## bare monoclinic ZrO2(-111), ligand transfer O* + NbF5 → O-NbF4* + F*, which hands F to a top Zr atom (originally bonded to 6 O), 1.33 nm² cell
r²SCAN+rVV10 results
Bader charge of the reacting Zr atom at the transition state: 2.72 e
Bader charge of the reacting O atom at the transition state: -1.15 e
Bader charge of the reacting Nb atom at the transition state: 3.00 e
Bader charge of the reacting F atom at the transition state: -0.73 e